Crystal  Symmetry  Functional  Remark  net spin moment [Bohr magnetons per atom]
magnesium cobalt hydride (Mg2CoH5)  No. 129  r2SCAN+rVV10  -  0.00
Ca2Al3Sn  No. 8  r²SCAN  -  0.00
alpha-titanium monoxide  No. 12  r²SCAN  the magnetic order is undecided  0.00
RbF3  P212121  r²SCAN  -  0.00
Sc4GeN3  No. 194  r²SCAN  -  0.00
magnesium cyanamide (MgCN2)  No. 166  HSE06  -  0.00
Nb2AsO6F  No. 74  r²SCAN  -  0.00
Cu2ZnSiSe2S2  No. 1  HSE06  -  0.00